Simulation summary

r²SCAN gives an O atom (bonded to 1 Ga and 2 Zn; 3.68 Å from the defect) at an O vacancy (charge +2; the missing O was bonded to 2 Ga and 1 Zn; nearest metals Ga at 2.3 Å, Zn at 2.6 Å, Ga at 3.0 Å, Ga at 3.4 Å and Zn at 3.4 Å) in InGaZnO₄ (amorphous) (remark: not checked against measurements; a learned potential made the glass; without the cell's charged background, about 0.2 eV higher per unit of positive charge; with the core hole its sign may differ) an initial-state O 1s binding-energy shift (relative to its element's mean in the defect-free film) of 0.26 eV and an initial-state O 1s binding-energy shift (relative to the same atom without the defect) of -0.12 eV.